Calculated properties

- (100) MnP-type PdSn surface, film thickness 9.1 Å: DFT (PBEsol) work function 4.40 eV
- Ni<sub>2</sub>P<sub>2</sub>As<sub>3</sub>F<sub>3</sub> (space group Cm), 2D sheet, thickness 1 layer: DFT-LDA (remark: doubtful: it includes the strain energy of another functional's geometry) energy of formation -0.61 eV per atom
- chalcopyrite CdSnP2 (space group I-42d): r2SCAN meta-GGA energy of formation -0.17 eV per atom [experimental value: formation enthalpy = -89.8 kJ/mol]
- (010) GeSiC surface (space group Imm2), film thickness 6.9 Å: DFT (PBEsol) work function 4.72 eV
- PtHgIn (space group P3m1), Cd<sub>In</sub> center (site 3 of 3), 1 of 12 replaced: DFT (PBEsol) density of states within about 0.4 eV of the Fermi level 0.385 states/eV per atom
- (11-20) SrSnMoO<sub>6</sub> surface (space group P312), film thickness 8.0 Å: DFT (PBE) ionization potential 6.90 eV
- (010) GeSi<sub>2</sub>N<sub>4</sub> surface (space group P2<sub>1</sub>/m), film thickness 7.4 Å: DFT (PBE) electron affinity 4.72 eV
- (110) lithium hydride surface (space group Fm-3m), film thickness 7.0 Å: HSE03 calculated smallest direct gap 3.691 eV
- (10-10) W<sub>2</sub>AlN surface (space group P6<sub>3</sub>/mmc), film thickness 9.8 Å: DFT (PBEsol) calculated band gap 0.00 eV
- AuCuO (space group Cmme), Cu<sub>i</sub><sup>0</sup> center, 24-atom host supercell: DFT (PBE) largest shift of a host atom 0.875 Å
- (100) HfCoNiSi<sub>2</sub> surface (space group I-4m2), film thickness 7.4 Å: DFT (PBE) (remark: doubtful: it includes the strain energy of another functional's geometry) surface energy 2.47 J/m²
- (101) BaCu<sub>2</sub>As<sub>2</sub> surface (space group I4/mmm), film thickness 11.8 Å: optB88-vdW calculated band gap 0.00 eV
- (100) ZrCuSi<sub>2</sub> surface (space group P4/nmm), film thickness 3.7 Å: WC (remark: doubtful: it includes the strain energy of another functional's geometry) surface energy 2.05 J/m²
- Zn<sub>2</sub>SnGeN<sub>4</sub> (space group Pc), V<sub>N</sub><sup>0</sup> center (site 4 of 4), 32-atom host supercell: r2SCAN meta-GGA largest spin moment on one atom 0.092 μB
- (100) HfPtGe<sub>2</sub> surface (space group Pmn2<sub>1</sub>), film thickness 7.6 Å: r2SCAN+rVV10+SOC (remark: doubtful: it includes the strain energy of another functional's geometry) surface energy 1.74 J/m²
- (001) cotunnite-type lead fluoride surface, film thickness 15.3 Å: r2SCAN+rVV10 calculated smallest direct gap 5.067 eV [experimental value: bulk PbF2 (CaF2 type, Fm-3m): band gap = 5.0 eV (approximate)]